Calculated properties

Ni7AlP2 in I4/mmm / r²SCAN / density of states at the Fermi level: 0.47 per eV per atom
Ag3ZrBr8 in R-3m / r2SCAN+rVV10 / density of states at the Fermi level: 0.56 per eV per atom
La2AgAl3 in Cm / r²SCAN / density of states at the Fermi level: 0.34 per eV per atom
La2PtSn4 in Amm2 / r²SCAN / density of states at the Fermi level: 0.39 per eV per atom
MgZrZn in P4mm / r²SCAN / density of states at the Fermi level: 0.54 per eV per atom
lanthanum molybdenum sulfide in R-3 / r²SCAN / density of states at the Fermi level: 0.46 per eV per atom
YScPd6 in P4/mmm / r²SCAN / density of states at the Fermi level: 0.47 per eV per atom
Ni6Zn2CN in P4/mmm / r²SCAN / density of states at the Fermi level: 0.55 per eV per atom
La2IrPt3As4 in P-4m2 / r²SCAN / density of states at the Fermi level: 0.31 per eV per atom
HfCoRu2B in P4/mmm / r²SCAN / density of states at the Fermi level: 0.40 per eV per atom
La8Ir3PTe4 in R-3m / r2SCAN+rVV10 / density of states at the Fermi level: 0.63 per eV per atom
Zr3Co8Al in P3m1 / r²SCAN / density of states at the Fermi level: 0.78 per eV per atom
Cs2RbAg2F7 in I4/mmm / r²SCAN / density of states at the Fermi level: 0.21 per eV per atom
ScSn in I41/amd / r²SCAN / density of states at the Fermi level: 0.27 per eV per atom
Ca2PuTiN4 in P2/m / r²SCAN / density of states at the Fermi level: 0.065 per eV per atom
La3RhPd2In2Sn in Amm2 / r²SCAN / density of states at the Fermi level: 0.70 per eV per atom